{"compound": "double perovskite Ca2CrTaO6", "method": "r²SCAN+U", "heat of formation [eV per atom]": -3.20}
{"compound": "BiSc16Ge15O56", "space_group": "R-3m", "method": "r2SCAN meta-GGA", "heat of formation [eV per atom]": -2.71}
{"compound": "Y6C3I2", "space_group": "C2/m", "method": "r2SCAN meta-GGA", "maximum local magnetic moment [μB]": 0.05, "saturation magnetisation μ_0M_s [T]": 0.00, "absolute spin polarisation at the Fermi level [%]": 0.00, "energy gain of the FM state over the most stable alternative spin configuration [meV per magnetic atom]": -8}
{"compound": "RbNa2Bi(011) surface", "space_group": "Pmmn", "method": "r²SCAN+rVV10", "IP [eV]": 2.47}
{"compound": "HfNi2B2(112) surface", "space_group": "I4/mmm", "method": "the study of adsorption in HSE06 (starting from r²SCAN's structures)", "ΔE_H* (HSE06) [eV]": -0.79, "ΔE_S* (HSE06) [eV]": -1.95, "hydrogen adsorption energy minus sulfur adsorption energy with the HSE06 hybrid functional [eV]": 1.16}
{"compound": "TiSnF6", "space_group": "Fm-3m", "method": "PBE0", "computed direct band gap [eV]": 4.94, "density [g cm⁻³]": 2.98, "energy above the convex hull of competing phases [meV/atom]": 18}
{"compound": "Ga15Mo8BO48(111) surface", "space_group": "Fmm2", "method": "r2SCAN meta-GGA", "surface energy γ [J m-2]": 0.53}
{"compound": "SiTe", "space_group": "R3m", "method": "optB86b-vdW", "heat of formation [eV per atom]": 0.17}
{"compound": "Sc5O", "space_group": "C2/c", "method": "r2SCAN meta-GGA", "remark": "the magnetic order is undecided", "total magnetic moment per atom [Bohr magnetons per atom]": 0.13}
{"compound": "ordered CuAlSe1.5S0.5", "space_group": "C2", "system": "S-site Si", "method": "the study of a defect (r²SCAN, along one configuration coordinate)", "FWHM of the defect emission band at 300 K [eV]": 0.22, "Huang-Rhys factor of the defect": 4.7}
{"compound": "AgHC2O2(10-2) surface", "space_group": "P2_1/c", "method": "the study of adsorption in HSE06 (starting from r²SCAN+rVV10's structures)", "HSE06 adsorption energy of CO [eV]": -0.47}
{"compound": "Mg3Ta2O8", "space_group": "C2/c", "method": "r2SCAN meta-GGA", "self-trapping energy of the hole polaron [eV]": 0.956, "STH level depth [eV]": 2.51}
{"compound": "ScZr6N8", "space_group": "Fm-3m", "method": "r2SCAN meta-GGA", "density [g cm⁻³]": 6.25, "energy above the convex hull of competing phases [meV/atom]": 28, "atomisation energy per atom [eV per atom]": 7.00, "total DOS at the Fermi energy [per eV per atom]": 0.16}
{"compound": "Ag2SnTe2S", "space_group": "Cmc2_1", "method": "r²SCAN+rVV10", "density [g cm⁻³]": 5.80, "energy above the convex hull of competing phases [meV/atom]": 70, "atomisation energy per atom [eV per atom]": 3.12}
{"compound": "X2-Sc2SiO5", "method": "r2SCAN meta-GGA", "heat of formation [eV per atom]": -3.56}
{"compound": "Mg2TeSe", "space_group": "R3m", "system": "interstitial Cl", "method": "r²SCAN+rVV10", "remark": "may include the filling of a band", "Cl binding energy (one added atom) [eV]": 0.11}
{"compound": "NiPdSi2(110) surface", "space_group": "Pmc2_1", "system": "NSP calculation", "method": "r2SCAN meta-GGA", "surface energy γ [J m-2]": 1.41}
{"compound": "Ag18In8GaAl9O36", "space_group": "P-3m1", "method": "r²SCANh", "total magnetic moment per atom [Bohr magnetons per atom]": 0.00}
{"compound": "Cu3AsSe2S2(11-1) surface", "space_group": "C2", "method": "r2SCAN meta-GGA", "surface energy γ [J m-2]": 0.33}
{"compound": "Li4Cu3Mn3Sn2O16", "space_group": "C2/m", "method": "r2SCAN meta-GGA", "volume per atom [Å³ per atom]": 10.4}
{"compound": "LaNi3Cu2", "space_group": "P6/mmm", "method": "DFT (PBEsol)", "heat of formation [eV per atom]": -0.24, "observed": "formation enthalpy -128.3 kJ/mol (298 K)"}
{"compound": "Ag16RuTa15O48", "space_group": "R-3", "method": "r2SCAN meta-GGA", "density [g cm⁻³]": 9.14, "energy above the convex hull of competing phases [meV/atom]": 7, "atomisation energy per atom [eV per atom]": 5.98, "total DOS at the Fermi energy [per eV per atom]": 0.00}
{"compound": "La3PaO7", "space_group": "Cmcm", "method": "HSE06 hybrid DFT", "computed direct band gap [eV]": 4.87, "density [g cm⁻³]": 7.04, "energy above the convex hull of competing phases [meV/atom]": 7}
{"compound": "KYSiS4", "space_group": "P21", "method": "r2SCAN meta-GGA", "shear modulus G [GPa]": 16, "Young's modulus of elasticity [GPa]": 41}
{"compound": "Ta6W", "space_group": "R-3", "method": "DFT (PBEsol)", "bulk modulus B [GPa]": 221}
{"compound": "La4Ga2O9", "space_group": "P21/c", "method": "DFT (PBEsol)", "density [g cm⁻³]": 5.79, "energy above the convex hull of competing phases [meV/atom]": 0}
{"compound": "CaPdF4", "space_group": "I4/mcm", "method": "r2SCAN meta-GGA", "shear modulus G [GPa]": 35, "Young's modulus of elasticity [GPa]": 92}
{"compound": "hexagonal Ge2Sb2Te5", "space_group": "P-3m1", "method": "r²SCAN+rVV10", "computed VBM–CBM gap [eV]": 0.00, "observed": "optical gap 0.5 eV (hexagonal)"}
{"compound": "Cu63In", "space_group": "Fm-3m", "system": "NSP calculation", "method": "r2SCAN meta-GGA", "volume per atom [Å³ per atom]": 11.6}
{"compound": "Zn3Al2S6", "space_group": "R3", "method": "r²SCAN+rVV10", "total magnetic moment per atom [Bohr magnetons per atom]": 0.00}
{"compound": "ordered Mg2Zr0.5Ti2.5O8", "space_group": "P1", "system": "NSP calculation", "method": "r²SCANh", "computed VBM–CBM gap [eV]": 4.27}
{"compound": "YAlSe3", "space_group": "Cmc2_1", "method": "rev-vdW-DF2", "heat of formation [eV per atom]": -1.38}